Computed values

* N-doped amorphous In-Ga-O (one N_O, In:Ga = 1:5), site: O, original bonds: O–Ga 1.87 Å, O–Ga 1.91 Å, O–Ga 1.92 Å: DD-PBE0 (remark: a learned potential made the glass; not checked against measurements, and a related check on crystals missed; one site in one model) transition level below conduction band (+1/-1) 1.23 eV, transition level above valence band (+1/-1) 3.15 eV
* yttrium–bismuth neutral-atom pair in isolation, lowest-energy state found, with respect to the isolated atoms: scalar-relativistic r2SCAN (remark: not checked against measurements) interaction energy (0.35 Å apart) 10900.2 eV, interaction energy (0.4 Å apart) 7515.3 eV, interaction energy (0.45 Å apart) 5270.6 eV, interaction energy (0.5 Å apart) 3779.5 eV, interaction energy (0.6 Å apart) 2091.9 eV, interaction energy (0.7 Å apart) 1235.7 eV
* wurtzite GaN with 8.33% Zn and 4.17% Ta on the cation sublattice, zero stress, one Ga₄₂Zn₄Ta₂N₄₈ SQS supercell, best unconstrained minimum-energy path found for switching 48 f.u.: HSE06 on r2SCAN+rVV10 geometries calculated band gap (at the transition state) 2.71 eV
* one Al atom in Pt(111) (substitutional site, top surface layer): RPBE on rescaled rev-vdW-DF2 geometries (remark: the same calculation in rev-vdW-DF2 missed its lab check on pure metals) substitution energy (Al taken from solid Al, Pt returned to solid Pt) -2.38 eV, segregation energy (from the like site 4.6 Å deep, negative if this site is favored) 0.48 eV
* wurtzite AlN (space group P63mc), N on Al's site, net spin 1 μB at charge +3 and 0 μB at charge +2, in a metastable form at charge +2: HISS (remark: such barriers missed their lab check, and real ones can be far lower) classical capture barrier from the configuration-coordinate curves (hole capture at charge +2) 0.00 eV, Marcus capture barrier (hole capture at charge +2) 0.00 eV
* monoclinic (P21/c) Hf₀.₅Zr₀.₅O₂ with La on 3.12% and Sc on 3.12% of cation sites and compensating vacancies on 1.56% of O sites, relaxed lattice parameters and positions (zero stress), one Hf₁₅Zr₁₅LaScO₆₃ SQS, no configurational averaging: r²SCAN (remark: not checked against measurements) shortest edge of the pseudocubic cell 5.145 Å, middle edge of the pseudocubic cell 5.215 Å, longest edge of the pseudocubic cell 5.322 Å
* amorphous Si₃N₄ with surface densities of 4.3 NH₂ and 4.3 NH per nm², inhibitor layer of benzotriazole (bound by benzotriazole + NH2* → C6H4N3* + NH3), 1.16 nm² supercell: HSE06-D3(BJ)//r2SCAN+rVV10 (remark: r2SCAN+rVV10 missed its lab check on layers' densities and losses; one patch of a glass that a learned potential made; the slab has a lower form) saturation coverage (until sites run out or further molecules gain over 0.6 eV less than the first) 3.4 molecules per nm²
* gas-phase reaction e + Ru(CO)₂(PH₃) → CO⁺ + Ru(CO)(PH₃) + 2e: B2GP-PLYP-D3(BJ)//ωB97X-D3(BJ) (remark: not checked against measurements; a ground state's spin is unsure) thermochemical threshold energy at 0 K 16.31 eV
* cubic TiN (space group Fm3̄m), isolated 0.85 nm thick (100) slab, 4 ML thick: r²SCAN (remark: not checked against measurements) excess energy over the bulk crystal (0 K) 0.216 eV/atom, excess energy per nominal surface area (0 K) 1.54 J/m²
* zinc-blende-type GaN alloyed with Yb at a cation fraction of 16.7%, relaxed lattice parameters and positions (zero stress), one Ga₄₀Yb₈N₄₈ SQS, no configurational averaging: HSE06 on r2SCAN+rVV10 geometries (remark: not checked against measurements) energy relative to the wurtzite phase 48.6 meV per formula unit
* non-crystalline HfO₂ with 6.7 surface OH groups per square nanometer, HfI4 adsorbed on a full inhibitor layer of trimethoxy(propyl)silane (bound by Si(nPr)(OMe)3 + H* → SiC5H13O2* + CH4O; 2.5 per nm²), less one molecule per cell,, 1.19 nm² supercell: optB88-vdW//r2SCAN+rVV10 (remark: not checked against measurements; includes a rearrangement of the surface; one patch of a glass that a learned potential made) molecular adsorption energy (negative if bound) -1.54 eV
* gaseous Al(O)Me, name: methyloxoaluminium: binary-encounter-Bethe (BEB) theory on Hartree-Fock orbitals with an ωB97M-V threshold (remark: not checked against measurements) peak total electron-impact ionization cross section 7.87 Å², electron energy at the peak of the ionization cross section 72 eV
* zinc-blende AlAs (space group F-43m), vacancy on As's site, charge +3, no free-carrier scattering, 1e20 defects/cm³: HSE06 (partly with r2SCAN force constants) + T-matrix and Boltzmann transport (remark: the same calculation in r2SCAN missed its lab check on dopants that give free carriers; the defect's scattering is probably a little low; a lower structure may have been missed; this charge state may not be the stable one) lattice thermal conductivity at 300 K (free paths limited by boundaries to 20 nm) 5.21 W/(m K), lattice thermal conductivity at 300 K (free paths limited by boundaries to 100 nm) 8.87 W/(m K), lattice thermal conductivity at 300 K (free paths limited by boundaries to 1000 nm) 13.9 W/(m K)
* non-crystalline Al₂O₃ with 7.2 surface OH groups per square nanometer, reaction O-H* + MoO2Cl2 → O-MoO2Cl* + HCl at a full inhibitor layer of (diethylamino)trimethylsilane (bound by SiMe3(NEt2) + H* → SiC3H9* + C4H11N; 2.7 per nm²), less one molecule per cell,, lateral cell area 1.11 nm², under 10 Pa of gas: transition-state theory on ωB97M-V//r2SCAN+rVV10 (remark: not checked against measurements; one patch of a glass that a learned potential made; the slab has a lower form; with estimated vibrations) Arrhenius activation energy of the reaction from the adsorbed state (400 °C) 1.30 eV, log10 of the rate constant of the reaction from the adsorbed state in s⁻¹ (400 °C) 3.5, log10 of the reverse rate constant in s⁻¹ (400 °C) 7.5, Arrhenius activation energy of desorption of the gaseous product (400 °C) 0.34 eV, log10 of the rate constant of desorption of the gaseous product in s⁻¹ (400 °C) 13.0, log10 of the reaction probability per collision (400 °C) -5.0
* NbS₃-HP, geometry optimized at the r²SCAN level, axis convention b < a < c: LAK + Boltzmann transport with a constant relaxation time (remark: the same calculation in r2SCAN missed its lab check on Hall coefficients for a constant mean free path; without dispersion, so weakly bound layers or chains may lie too far apart; a component's sign depends on the scattering that is assumed; so anisotropic that a polycrystal's value can lie far from the mean; numerically unsure, as it hardly conducts in one direction) ordinary weak-field Hall coefficient at 295 K (negative if electron-like) (averaged over directions) -20.4 ×10⁻¹⁰ m³/C
* the aqueous oxidation of the Si-H bond of SiHF2-H by HO2⁻, 3 further explicit waters, etchant at 1 mol/L, multistep oxidation: PBE0-D3(BJ)/SMD//B3LYP-D4 (remark: this method missed its lab check; the change with temperature is unreliable) log10 of the Eyring rate per bond in s⁻¹ (80 °C, 1 mol/L of etchant) 1.1
* substitutional N at the Ir site 3.5 Å below the Si-terminated IrSi(011) surface, unit cell with b < a < c, N leaves the site during geometry optimization: rev-vdW-DF2 (remark: a whole plane shifted sideways, so it may depend on the slab's size) height of N above the clean surface's top atoms -3.62 Å, displacement of N from the lattice site 1.15 Å, distance from N to the nearest Si 1.85 Å, distance from N to the nearest Ir 2.13 Å, Bader charge of N -1.99 e, largest displacement of a host atom 0.67 Å
* initially bare CoSi2(111), ending in a Si-Co-Si trilayer, after adsorbing 3.6 H per nm², removal of one surface atom as SiH4(g), 1.10 nm² cell: r2SCAN+rVV10 (remark: not checked against measurements; an upper bound) removal energy (at the easiest site found, with any ligands taken from the surface) 4.70 eV
* elementary step MoF₄* + * → MoF₃* + F* on Mo(110): rev-vdW-DF2 (remark: this method puts whole depositions too far uphill) reaction energy (each species adsorbed separately) -0.10 eV
* the gas-phase dissociative ionization e⁻ + GeMe3(NSi2H6) → GeMe2(NSi2H6) + CH3⁺ + 2 e⁻: r2SCAN-D4//ωB97X-D3(BJ) (remark: not checked against measurements) thermochemical threshold energy at 0 K 13.28 eV
* free-standing (001) slab of antipolar orthorhombic (Pbca) Hf₀.₅Zr₀.₅O₂ with 6 cation layers, clean film at a biaxial strain of -3%, Hf planes alternating with Zr planes, indexed to a 10.0 × 5.2 × 5.1 Å bulk cell: r2SCAN+rVV10 (remark: not checked against measurements) in-plane stress along the cell's 5.08 Å edge (of the equally strained bulk crystal, positive if tensile) -17.63 GPa, in-plane stress perpendicular to the cell's 5.08 Å edge (of the equally strained bulk crystal, positive if tensile) -14.24 GPa, in-plane shear stress magnitude along the cell's 5.08 Å edge (of the equally strained bulk crystal) 0.00 GPa, surface stress along the cell's 5.08 Å edge (positive if tensile) 3.69 N/m, surface stress perpendicular to the cell's 5.08 Å edge (positive if tensile) 3.49 N/m, magnitude of the shear surface stress along the cell's 5.08 Å edge 0.01 N/m
* cubic Cu (space group Fm3̄m), (3 1̄ 1) facet, unreconstructed (100) vicinal: RPBE on rescaled PBEsol geometries (remark: not checked against measurements) surface energy 1.31 J/m2
* gaseous ScCl⁻, anion of: scandium monochloride: ωB97M-V//ωB97X-D3(BJ) ground-state spin multiplicity 2
* TMGa on the bare NiAl(110) surface, coverage 1.08 per nm², reacted: split into GaC2H6 (on Ni) and CH3 (on Al and Ni), 1 Ga-C bond opened: r2SCAN+rVV10 nonlocal dispersion term of the adsorption energy -0.48 eV